Calculated properties

optB88-vdW gives Ca2Au2AsBi (P3m1) a ΔHf of -0.7 eV per atom.

PET-OMat-S (machine-learned potential) predicts that ordered CdSe₀.₂Te₀.₈ (I-4m2) has a ΔHf of -0.5 eV per atom.

r2SCAN+D3(BJ)-ATM gives magnesium zirconium oxide (Mg₂Zr₃O₈) (C2/m) (remark: doubtful: it includes the strain energy of another functional's geometry) a ΔHf of -3.4 eV per atom.

PET-OMAD-S (machine-learned potential) gives ordered Cd₀.₅Hg₀.₅S₀.₅Te₀.₅ (Pmm2) a ΔHf of -0.3 eV per atom.

r2SCAN+D4 gives In₂AlBN₄ (Amm2) (remark: doubtful: it includes the strain energy of another functional's geometry) a ΔHf of -0.5 eV per atom.

RPA@r2SCAN gives potassium rhodium selenide (KRhSe₂) (P-3m1) a ΔHf of -0.8 eV per atom.

r²SCAN predicts that strontium ruthenium aluminum oxide (Sr₂RuAlO₆) (Fm-3m) (remark: not the ground state) has a ΔHf of -2.6 eV per atom.

HSE predicts that HfNbCN (P4/mmm) (remark: doubtful: it includes the strain energy of another functional's geometry) has a ΔHf of -1.3 eV per atom.

AM05 gives strontium bismuth hydride (Sr₂BiH₂) (I4/mmm) (remark: doubtful: it includes the strain energy of another functional's geometry) a ΔHf of -0.7 eV per atom.

GGA-PBEsol gives the Ba-Cu-Zn compound BaCuZn₃ (I4mm) a ΔHf of -0.1 eV per atom.

rev-vdW-DF2 predicts that HgGaSbTe (R3m) (remark: doubtful: it includes the strain energy of another functional's geometry) has a ΔHf of -0.1 eV per atom.

PET-OMat-S (machine-learned potential) predicts that MgGa2SnN4 (I-42m) has a ΔHf of -0.4 eV per atom.